First-principles data

Q: What does r2SCAN+rVV10 give for Pb2IBrF2 (P4mm)?
A: The electron DOS mass mde is 0.39 m₀, the conduction band effective density of states Nc at 300 K is 6e+18 per cm³, the energy offset of the second conduction band from the first is 1.62 eV, the hole eff. mass is 1.1 m₀, the density-of-states mass md* for holes is 1.2 m₀ and the effective density of states at the valence band edge at 300 K is 3.1e+19 per cm³.

Task: estimate the r2SCAN+rVV10 result for manganese bismuth telluride (C2/m).
Answer: electron DOS mass mde 1.7 m₀, conduction band effective density of states Nc at 300 K 5.6e+19 per cm³, energy difference from the first conduction band to the next with the same spin 0.00 eV, hole eff. mass 0.97 m₀, density-of-states mass md* for holes 2.5 m₀ and effective density of states at the valence band edge at 300 K 9.9e+19 per cm³

Task: estimate the DFT-r2SCAN result for Sr3C3H2 (Cmcm).
Answer: electron DOS mass mde 1.1 m₀, conduction band effective density of states Nc at 300 K 2.8e+19 per cm³, energy offset of the second conduction band from the first 0.48 eV, hole eff. mass 2.6 m₀, density-of-states mass md* for holes 4.3 m₀ and effective density of states at the valence band edge at 300 K 2.2e+20 per cm³

Q: What does DFT-r2SCAN give for Ta3O7F (Cmmm)?
A: The electron DOS mass mde is 0.66 m₀, the conduction band effective density of states Nc at 300 K is 1.3e+19 per cm³, the energy offset of the second conduction band from the first is 0.57 eV, the hole eff. mass is 2.9 m₀, the density-of-states mass md* for holes is 8.9 m₀ and the effective density of states at the valence band edge at 300 K is 6.7e+20 per cm³.

Task: estimate the r2SCAN+rVV10 result for CeRbSe2 (P63/mmc).
Answer: electron DOS mass mde 20 m₀, conduction band effective density of states Nc at 300 K 2.2e+21 per cm³, energy difference from the first conduction band to the next with the same spin 0.00 eV, density-of-states mass md* for holes 26 m₀, effective density of states at the valence band edge at 300 K 3.4e+21 per cm³ and spacing between the uppermost valence band and the next one of like spin 0.00 eV

Task: estimate the DFT-r2SCAN result for CuYS2 (P3m1).
Answer: electron DOS mass mde 2.2 m₀, conduction band effective density of states Nc at 300 K 8.2e+19 per cm³, energy offset of the second conduction band from the first 2.15 eV, hole eff. mass 0.76 m₀, density-of-states mass md* for holes 1.3 m₀ and effective density of states at the valence band edge at 300 K 3.7e+19 per cm³

Task: estimate the r2SCAN+U+rVV10 result for Cr3SCl7 (P3m1).
Answer: electron DOS mass mde 3.6 m₀, conduction band effective density of states Nc at 300 K 1.7e+20 per cm³, energy difference from the first conduction band to the next with the same spin 0.00 eV, separation between Ec↑ and Ec↓ 0.85 eV, hole eff. mass 8.8 m₀ and density-of-states mass md* for holes 5.1 m₀

Task: estimate the DFT-r2SCAN result for alpha-dysprosium sesquisulfide.
Answer: electron DOS mass mde 0.38 m₀, conduction band effective density of states Nc at 300 K 5.8e+18 per cm³, energy offset of the second conduction band from the first 0.64 eV, hole eff. mass 0.85 m₀, density-of-states mass md* for holes 2.0 m₀ and effective density of states at the valence band edge at 300 K 7.1e+19 per cm³

Task: estimate the r2SCAN+rVV10 result for C22H24N4NiO8 (P-1).
Answer: electron DOS mass mde 8.9 m₀, conduction band effective density of states Nc at 300 K 6.7e+20 per cm³, energy difference from the first conduction band to the next with the same spin 0.00 eV, separation between Ec↑ and Ec↓ 0.02 eV, hole eff. mass 2.0 m₀ and density-of-states mass md* for holes 2.2 m₀

Task: estimate the DFT-r2SCAN result for Cm2(CN2)3 (C2/m).
Answer: electron DOS mass mde 2.5 m₀, conduction band effective density of states Nc at 300 K 1e+20 per cm³, energy difference from the first conduction band to the next with the same spin 0.35 eV, hole eff. mass 2.5 m₀, density-of-states mass md* for holes 4.0 m₀ and effective density of states at the valence band edge at 300 K 2e+20 per cm³

Task: estimate the r2SCAN+rVV10 result for Ag2KPSe3S (Cm).
Answer: electron DOS mass mde 0.21 m₀, conduction band effective density of states Nc at 300 K 2.4e+18 per cm³, energy offset of the second conduction band from the first 1.88 eV, hole eff. mass 0.49 m₀, density-of-states mass md* for holes 0.48 m₀ and effective density of states at the valence band edge at 300 K 8.3e+18 per cm³

Q: What does DFT-r2SCAN give for GeSe2O6 (Pa-3)?
A: The electron DOS mass mde is 0.44 m₀, the conduction band effective density of states Nc at 300 K is 7.2e+18 per cm³, the energy offset of the second conduction band from the first is 1.14 eV, the hole eff. mass is 11 m₀, the density-of-states mass md* for holes is 25 m₀ and the effective density of states at the valence band edge at 300 K is 3.2e+21 per cm³.

Task: estimate the r2SCAN+rVV10 result for Mg2NaK3Cl8 (P-3m1).
Answer: electron DOS mass mde 0.45 m₀, conduction band effective density of states Nc at 300 K 7.5e+18 per cm³, energy offset of the second conduction band from the first 1.95 eV, hole eff. mass 3.9 m₀, density-of-states mass md* for holes 5.4 m₀ and effective density of states at the valence band edge at 300 K 3.2e+20 per cm³

Q: What does r2SCAN+rVV10 give for C5H5AgN2O4 (C2/c)?
A: The electron DOS mass mde is 6.6 m₀, the conduction band effective density of states Nc at 300 K is 4.2e+20 per cm³, the energy offset of the second conduction band from the first is 0.00 eV, the hole eff. mass is 35 m₀, the density-of-states mass md* for holes is 16 m₀ and the effective density of states at the valence band edge at 300 K is 1.7e+21 per cm³.

Task: estimate the r2SCAN+rVV10 result for CsPH2 (Imm2).
Answer: electron DOS mass mde 1.2 m₀, conduction band effective density of states Nc at 300 K 3.1e+19 per cm³, energy offset of the second conduction band from the first 2.41 eV, hole eff. mass 0.83 m₀, density-of-states mass md* for holes 1.0 m₀ and effective density of states at the valence band edge at 300 K 2.6e+19 per cm³

Q: What does DFT-r2SCAN give for VTiLaO6 (P3)?
A: The electron DOS mass mde is 30 m₀, the conduction band effective density of states Nc at 300 K is 4.2e+21 per cm³, the energy offset of the second conduction band from the first is 0.03 eV, the hole eff. mass is 2.4 m₀, the density-of-states mass md* for holes is 3.1 m₀ and the effective density of states at the valence band edge at 300 K is 1.3e+20 per cm³.